DFT results

reduced-density amorphous InGaZnO4 (ρ = 5.53 g cm⁻³), Ga atom (bonded to 4 O; 3.45 Å from the defect) at an O vacancy holding one H (charge -1; as H on metal; the missing O was bonded to 2 In and 1 Ga; nearest metals Ga at 2.0 Å, In at 2.6 Å, In at 2.9 Å, Ga at 2.9 Å and Zn at 3.3 Å) | LAK on r²SCAN geometries (remark: such values missed their lab check; a learned potential made the glass; metals trap two of the electrons, and in HSE06 such forms are almost never as stable as charge +1) | quadrupole coupling C_Q of ⁷¹Ga: 10.1 MHz
reaction MoH(Cp)* → Mo(Cp)* + H* on Si-terminated tetragonal MoSi2(112) | harmonic transition-state theory on optB88-vdW//rev-vdW-DF2 (remark: the same calculation in rev-vdW-DF2 missed its lab check on barriers) | log10 of the forward rate constant in s⁻¹ (200 °C): 12.7 | log10 of the forward rate constant in s⁻¹ (300 °C): 12.8 | log10 of the forward rate constant in s⁻¹ (400 °C): 12.9 | log10 of the backward rate constant in s⁻¹ (300 °C, per site at unit coverages): 5.2
acetylacetonate ligand transfer to the Al/Co-terminated CoAl(110) surface (Al(C2H5)(acac)* → Al(C2H5)* + acac*), acac: acetylacetonate | RPBE//rev-vdW-DF2 (remark: the program warned about an electronic state; the saddle has no imaginary mode on a rigid slab; DFT didn't follow the whole path) | activation barrier from the adsorbed reactant: 0.86 eV
gas-phase ion-pair process e⁻ + SiH3(OH) → SiH3⁺ + OH⁻ + e⁻ | PBE0-D3(BJ)//ωB97X-D3(BJ) (remark: not checked against measurements) | thermochemical threshold energy at 0 K: 11.65 eV
amorphous SiO2 with 4.1 OH per nm², tris(dimethylamino)silane adsorbed, 1.45 nm² cell | ωB97M-V//r²SCAN+rVV10 (remark: not checked against measurements; one patch of a glass that a learned potential made; the slab has a lower form) | molecular adsorption energy (negative if bound): -1.24 eV
the gas-phase reaction CH3C(O)CHCO → OCCHCO + CH3 | PBE0-D3(BJ) (remark: not checked against measurements) | reaction enthalpy at 298 K: 344.0 kJ/mol | reaction entropy at 298 K and 1 bar: 164 J/(mol K)
TiN (100), bare, reaction [C6H6N]* + Mo(C6H6)2 → [C6H6N]Mo(C6H6)* + C6H6 at a full inhibitor layer of aniline (bound by aniline → C6H6N* + ½ H2; 4.5 per nm²), less one molecule per cell,, lateral cell area: 1.78 nm² | optB88-vdW//r²SCAN+rVV10 (remark: not checked against measurements; a structure isn't fully relaxed; an unconfirmed saddle; other bonds change too) | transition-state energy (relative to the separated reactants): 0.99 eV
gas-phase dissociative electron attachment e⁻ + GaH3(NHMe2) → GaH2(NHMe2) + H⁻ | CCSD(T)//ωB97X-D3(BJ) (remark: not checked against measurements) | thermochemical threshold energy at 0 K: 2.86 eV